Formula, Symmetry, Case, Theory, Remark, Result
Cu4FeF7, F-43m, -, PBE+U, -, volume per atom 15.2 Å^3/atom
trigonal Ga1 In1 Sb2, P3m1, "ε_biax = -3% in the (0001) plane, all other strains zero", PET-OMat-S (machine-learned potential), without LO-TO splitting, highest-frequency Γ mode without LO–TO splitting 205 cm-1
hexagonal B2 Cr3 Zr1, P6/mmm, -, DFT-PBE, -, heat of formation -0.26 eV atom⁻¹
tetragonal Ba2 Cd1 Mn1 O4, P4/mmm, +2.4% equibiaxial strain in (001), DFT-PBE, -, computed electronic band gap 0.00 eV